DFT results

Compound; Space group; Case; Functional; Remark; Result
TiIr2Ga; No. 123; tin dopant on a gallium site, 1/8 substitution; PBEsol; -; energy of substitution 1.1 eV
VIr2TeSe5; No. 8; -; N12; doubtful: it includes the strain energy of another functional's geometry; VIr2Te6–VIr2Se6 mixing energy (C2/m endmembers as reference) 28.89 meV/atom
Ta3Nb3AsP5; No. 1; tungsten dopant on a tantalum site (next to 4 As and 2 P), 1/12 substitution; BEEF-vdW; -; calculated highest occupied to lowest unoccupied eigenvalue gap 0.000 eV
Y2FeZnC; No. 123; cobalt dopant on an iron site, 1/6 substitution; PBEsol; -; energy of substitution -0.2 eV
Nb5Se4 (110) surface; No. 87; thickness t = 13.9 Å; BLYP; -; DOS within ~0.2 eV of EF 0.489 states/eV per atom
BaOsO3; Pm-3m; neutral Os vacancy, 35-atom cell; HSE06; -; "DOS within ~0.4 eV of EF 0.085 states/eV per atom; electron spin polarization in an energy window around EF -88.60 %; net μ_spin per cell 16 Bohr magnetons; maximum local spin moment 1.332 Bohr magnetons"
Ti3Rh2Pt2; No. 12; iron dopant on a platinum site, 1/8 substitution; HSE06; -; DOS within ~0.4 eV of EF 0.410 states/eV per atom
La2PAs; R-3m; (11-20) surface, 8.5 Å film; HSE06; doubtful: this k-mesh is coarse for a metal; ionization potential (IP) 3.7 eV